Computed values

crystal  system  theory  shortest Mg-Si distance from the solute [angstrom]  shortest Mg-Ti distance from the solute [angstrom]  net Bader charge of the Mg solute [e]  magnesium solute atomic volume from Voronoi analysis [Å³]
Mg on the Ti site at the (131) twin boundary in C54 TiSi2  most stable site, one solute atom per 0.73 nm², with a the shortest axis and c the longest  r2SCAN meta-GGA  2.54  3.12  1.62  15.0